Calculated properties

Cu5O8Zn in F-43m
functional: DFT (r2SCAN)
ratio of bulk modulus to shear modulus: 2.77
vl: 6.77 km/s
transverse wave speed cT: 3.34 km/s
Debye velocity: 3.75 km/s
θD: 518 K
minimum lattice contribution to the thermal conductivity: 1.6 W m⁻¹ K⁻¹

AlN8Ta7 in Fm-3m
functional: DFT (r2SCAN)
remark: metallic, and in good metals electrons carry most of the heat
ratio of bulk modulus to shear modulus: 2.62
vl: 6.02 km/s
transverse wave speed cT: 3.02 km/s
Debye velocity: 3.39 km/s
θD: 463 K
minimum lattice contribution to the thermal conductivity: 1.4 W m⁻¹ K⁻¹

Ca2NbPt3Si4 in P-4m2
functional: DFT (r2SCAN)
remark: metallic, and in good metals electrons carry most of the heat
ratio of bulk modulus to shear modulus: 3.00
vl: 4.87 km/s
transverse wave speed cT: 2.34 km/s
Debye velocity: 2.63 km/s
θD: 299 K
minimum lattice contribution to the thermal conductivity: 0.77 W m⁻¹ K⁻¹

C22H18O8Zn in C2
functional: r²SCAN+rVV10
ratio of bulk modulus to shear modulus: 2.64
vl: 3.42 km/s
transverse wave speed cT: 1.71 km/s
Debye velocity: 1.92 km/s
θD: 267 K
minimum lattice contribution to the thermal conductivity: 0.83 W m⁻¹ K⁻¹

AsO6SrV in P-31c
functional: DFT (r2SCAN)
ratio of bulk modulus to shear modulus: 2.37
vl: 6.37 km/s
transverse wave speed cT: 3.31 km/s
Debye velocity: 3.71 km/s
θD: 474 K
minimum lattice contribution to the thermal conductivity: 1.3 W m⁻¹ K⁻¹

Ca2Pt2Sc in C2/c
functional: DFT (r2SCAN)
remark: metallic, and in good metals electrons carry most of the heat
ratio of bulk modulus to shear modulus: 3.12
vl: 3.62 km/s
transverse wave speed cT: 1.71 km/s
Debye velocity: 1.93 km/s
θD: 199 K
minimum lattice contribution to the thermal conductivity: 0.47 W m⁻¹ K⁻¹

CaNiPt in Imma
functional: DFT (r2SCAN)
remark: metallic, and in good metals electrons carry most of the heat
ratio of bulk modulus to shear modulus: 2.28
vl: 4.55 km/s
transverse wave speed cT: 2.40 km/s
Debye velocity: 2.68 km/s
θD: 312 K
minimum lattice contribution to the thermal conductivity: 0.79 W m⁻¹ K⁻¹

Ba2Ca6Rh in Fm-3m
functional: DFT (r2SCAN)
remark: metallic, and in good metals electrons carry most of the heat
ratio of bulk modulus to shear modulus: 1.93
vl: 3.07 km/s
transverse wave speed cT: 1.70 km/s
Debye velocity: 1.89 km/s
θD: 161 K
minimum lattice contribution to the thermal conductivity: 0.29 W m⁻¹ K⁻¹

NiV2O6 in P-1
functional: r²SCAN+U
ratio of bulk modulus to shear modulus: 1.77
vl: 6.59 km/s
transverse wave speed cT: 3.74 km/s
Debye velocity: 4.16 km/s
θD: 560 K
minimum lattice contribution to the thermal conductivity: 1.6 W m⁻¹ K⁻¹

Nb12PtSn3 in Pmmm
functional: DFT (r2SCAN)
remark: metallic, and in good metals electrons carry most of the heat
ratio of bulk modulus to shear modulus: 2.68
vl: 5.34 km/s
transverse wave speed cT: 2.67 km/s
Debye velocity: 2.99 km/s
θD: 338 K
minimum lattice contribution to the thermal conductivity: 0.86 W m⁻¹ K⁻¹

NiO6Sr2Ti in Fm-3m
functional: r²SCAN+U
ratio of bulk modulus to shear modulus: 1.56
vl: 7.81 km/s
transverse wave speed cT: 4.59 km/s
Debye velocity: 5.09 km/s
θD: 677 K
minimum lattice contribution to the thermal conductivity: 1.9 W m⁻¹ K⁻¹

Ge2PdRhSr in P4/nmm
functional: DFT (r2SCAN)
remark: metallic, and in good metals electrons carry most of the heat
ratio of bulk modulus to shear modulus: 2.25
vl: 4.61 km/s
transverse wave speed cT: 2.44 km/s
Debye velocity: 2.72 km/s
θD: 303 K
minimum lattice contribution to the thermal conductivity: 0.74 W m⁻¹ K⁻¹

CaF4H2 in Fddd
functional: DFT (r2SCAN)
ratio of bulk modulus to shear modulus: 2.50
vl: 5.94 km/s
transverse wave speed cT: 3.03 km/s
Debye velocity: 3.40 km/s
θD: 462 K
minimum lattice contribution to the thermal conductivity: 1.4 W m⁻¹ K⁻¹

BiInSe5Sr2 in Cmc21
functional: r²SCAN+rVV10
ratio of bulk modulus to shear modulus: 1.93
vl: 3.56 km/s
transverse wave speed cT: 1.97 km/s
Debye velocity: 2.20 km/s
θD: 215 K
minimum lattice contribution to the thermal conductivity: 0.45 W m⁻¹ K⁻¹

Fe2InY in Pmma
functional: DFT (r2SCAN)
remark: metallic, and in good metals electrons carry most of the heat
ratio of bulk modulus to shear modulus: 1.80
vl: 4.60 km/s
transverse wave speed cT: 2.60 km/s
Debye velocity: 2.89 km/s
θD: 324 K
minimum lattice contribution to the thermal conductivity: 0.77 W m⁻¹ K⁻¹

GaGe3HfSc in Amm2
functional: DFT (r2SCAN)
remark: metallic, and in good metals electrons carry most of the heat
ratio of bulk modulus to shear modulus: 1.42
vl: 4.98 km/s
transverse wave speed cT: 3.00 km/s
Debye velocity: 3.32 km/s
θD: 378 K
minimum lattice contribution to the thermal conductivity: 0.89 W m⁻¹ K⁻¹

CuInSTe in R3m
functional: r²SCAN+rVV10
remark: metallic, and in good metals electrons carry most of the heat
ratio of bulk modulus to shear modulus: 3.56
vl: 3.90 km/s
transverse wave speed cT: 1.76 km/s
Debye velocity: 1.99 km/s
θD: 201 K
minimum lattice contribution to the thermal conductivity: 0.48 W m⁻¹ K⁻¹

S8V5 in C2/m
functional: DFT (r2SCAN)
ratio of bulk modulus to shear modulus: 1.38
vl: 6.08 km/s
transverse wave speed cT: 3.69 km/s
Debye velocity: 4.08 km/s
θD: 469 K
minimum lattice contribution to the thermal conductivity: 1.1 W m⁻¹ K⁻¹

HfNi6Sc5 in Immm
functional: DFT (r2SCAN)
remark: metallic, and in good metals electrons carry most of the heat
ratio of bulk modulus to shear modulus: 2.46
vl: 5.31 km/s
transverse wave speed cT: 2.72 km/s
Debye velocity: 3.05 km/s
θD: 363 K
minimum lattice contribution to the thermal conductivity: 0.96 W m⁻¹ K⁻¹

monoclinic O7P2Si in P21/c
functional: DFT (r2SCAN)
ratio of bulk modulus to shear modulus: 0.88
vl: 7.47 km/s
transverse wave speed cT: 5.02 km/s
Debye velocity: 5.48 km/s
θD: 736 K
minimum lattice contribution to the thermal conductivity: 2.0 W m⁻¹ K⁻¹

SrPt4Ga2Al in R-3m
functional: DFT (r2SCAN)
remark: metallic, and in good metals electrons carry most of the heat
ratio of bulk modulus to shear modulus: 2.65
vl: 3.73 km/s
transverse wave speed cT: 1.87 km/s
Debye velocity: 2.10 km/s
θD: 237 K
minimum lattice contribution to the thermal conductivity: 0.60 W m⁻¹ K⁻¹

Y4Zn3Sn in R-3m
functional: DFT (r2SCAN)
remark: metallic, and in good metals electrons carry most of the heat
ratio of bulk modulus to shear modulus: 1.78
vl: 4.42 km/s
transverse wave speed cT: 2.50 km/s
Debye velocity: 2.78 km/s
θD: 289 K
minimum lattice contribution to the thermal conductivity: 0.64 W m⁻¹ K⁻¹

FePd9Zr2 in P4/mmm
functional: DFT (r2SCAN)
remark: metallic, and in good metals electrons carry most of the heat
ratio of bulk modulus to shear modulus: 2.20
vl: 5.27 km/s
transverse wave speed cT: 2.80 km/s
Debye velocity: 3.13 km/s
θD: 374 K
minimum lattice contribution to the thermal conductivity: 0.97 W m⁻¹ K⁻¹

BaMo2O11Se2 in Cmc21
functional: DFT (r2SCAN)
ratio of bulk modulus to shear modulus: 1.93
vl: 4.52 km/s
transverse wave speed cT: 2.50 km/s
Debye velocity: 2.79 km/s
θD: 333 K
minimum lattice contribution to the thermal conductivity: 0.85 W m⁻¹ K⁻¹